{"compound": "MoLa6O12", "space_group": "R-3", "system": "P-for-O substitution (next to 4 La), site fraction 1/24", "method": "r2SCAN", "remark": "doubtful: two programs disagree under PBEsol", "maximum local spin moment [μB]": 0.579}
{"compound": "Ag9Ga2Sn16", "space_group": "Cm", "system": "close pair", "method": "PBEsol", "near-Fermi-level density of states (DOS, window half-width ≈ 0.4 eV) [states/eV per atom]": 0.397}
{"compound": "CoPdCuSn", "space_group": "P3m1", "method": "MACE-MPA-0 (machine-learned potential)", "lowest optical phonon frequency at Γ (imaginary shown as negative) [1/cm]": 89.87}
{"compound": "stannite-type copper zinc tin selenide", "system": "O-for-Se substitution, site fraction 1/16", "method": "r2SCAN", "cell length a [Å]": 5.638, "lattice constant c [Å]": 11.23, "average bond length at the dopant site (4 nearest neighbors) [Å]": 2.088, "relative change in volume per atom [%]": -3.515}
{"compound": "Hg3STe2", "space_group": "C2", "system": "I substituting for Te, 1 in 8", "method": "HSE06", "calculated widest band gap in the vicinity of the Fermi level [eV]": 0.581, "calculated energy gap between occupied and unoccupied states [eV]": 0.000}
{"compound": "Zn2Ca3Ge4", "space_group": "C2/m", "method": "PBEsol", "ΘD (elastic) [K]": 342.4}
{"compound": "Mn2PbBr6", "space_group": "C2/m", "method": "SevenNet-0+D3(BJ) (machine-learned potential)", "bulk modulus [GPa]": 20}
{"compound": "CV2", "space_group": "Pbcn", "system": "(001) surface, 10.0 Å film", "method": "PBEsol", "surface energy per unit area [J m⁻²]": 3.53}